compound & symmetry & system & method & bulk modulus K [GPa] \\
\hline
Li2HgSiSe4 & Aem2 & - & PET-OMAD-S (machine-learned potential) & 34 \\
TaCo$_2$Al$_5$ & I4/mmm & - & DFT (PBEsol) & 157 \\
TaPd3Rh5 & Imm2 & - & SevenNet-l3i5 (machine-learned potential) & 225 \\
TiV$_3$Mo$_8$ & P-4m2 & - & PET-OMat-S (machine-learned potential) & 194 \\
Hf$_2$PtSi$_2$ & C2/m & - & DFT (PBEsol) & 181 \\
Hf$_3$NiO & Cmcm & - & DFT (PBEsol) & 180 \\
La$_2$Au$_6$Tl & P-3m1 & - & hybrid DFT (HSE06) & 85 \\
LaBaO$_2$Br & I4mm & on the lattice of LaPbO2Br & DFT (PBEsol) & 55 \\
Ru$_4$NiCu$_3$Al$_8$ & Amm2 & - & PET-OMat-S (machine-learned potential) & 155 \\
Ti$_2$Nb$_5$ & R-3m & - & MACE-MPA-0 (machine-learned potential) & 135 \\
Ti2Cr2CN3 & Cmm2 & - & MACE-MPA-0 (machine-learned potential) & 233 \\
TaCo2Cu & Fm-3m & - & MACE-MPA-0 (machine-learned potential) & 206 \\